Formula; Space group; System; Method; Remark; Calculated E_gap [eV]
potassium hexachlorocadmate (K4CdCl6); R-3c, rhombohedral; -; DFT-PBEsol; -; 4.0
Pd2Cu7Sn3; P3m1, trigonal; -; DFT-PBEsol; -; 0.0
C13H10N4Te5; C2, monoclinic; under biaxial strain of -0.75% in the (010) plane; HSE06+D3; -; 2.0
BAl6As6Sb; R3m, rhombohedral; cell parameters taken from BAl6P6Sb; DFT (r2SCAN); -; 0.0
Mo4Al3; Fmmm, orthorhombic; -; hybrid DFT (HSE06); -; 0.0
2H-tantalum disulfide; -; under biaxial strain of -0.5% in the (0001) plane; DFT (LDA); -; 0.0
NbNi; Pmma, orthorhombic; uniaxial strain ε = +1.2% along [001]; TM; -; 0.0
Ca2NiO3F; P4/nmm, tetragonal; -; hybrid DFT (HSE06); doubtful; 0.5